{"formula": "non-crystalline HfO2 carrying 6.7 fluorine atoms per nm² of surface", "case": "surface F atom (bonded to Hf; 1.8 Å below the adsorbate-free surface's top heavy atom) beside intact adsorbed Mo(CO)6, areal coverage of 0.84 per square nanometer", "xc": "r2SCAN ΔSCF on r2SCAN+rVV10 geometries", "remark": "its lab check passed, but had no case like this; one small patch, and a learned potential made the glass; the surface is metastable, as it has a lower form", "E_B(F 1s) (adsorbate-free surface E_vac = 0, calibrated to one experimental line) [eV]": 690.31}
{"formula": "AlN(0001), with three F for every four top Al atoms", "case": "surface F atom (bonded to 2 Al; 0.5 Å below the adsorbate-free surface's top heavy atom) beside reacted CF2 (split into C (on Al and N) and 2 × F (on Al)), coverage 1.00 per nm²", "xc": "PBEsol ΔSCF on r2SCAN+rVV10 geometries", "remark": "its lab check passed, but had no case like this; the slab has an unscreened polarization field; the slab's own field lowers the top's lines by roughly 0.55 eV against the substrate's; other products may be lower", "E_B(F 1s) (adsorbate-free surface E_vac = 0, calibrated to one experimental line) [eV]": 692.14}
{"formula": "OH/H-terminated Si(100)-(2×1) (one of each per dimer, all OH on the same side of the dimer row)", "case": "F atom (in a molecule with no bond to the surface; bonded to Cl) of intact adsorbed ClF3, areal coverage of 0.85 per square nanometer", "xc": "HSE06 ΔSCF on r2SCAN+rVV10 geometries", "remark": "the surface is metastable, as it has a lower form; at best metastable, as a reacted form is lower; less sure, as electrons probably drifted into a level that the hole pulls down; a charge-transfer final state, so the main line may lie higher", "E_B(F 1s) (adsorbate-free surface E_vac = 0, calibrated to one experimental line) [eV]": 689.44}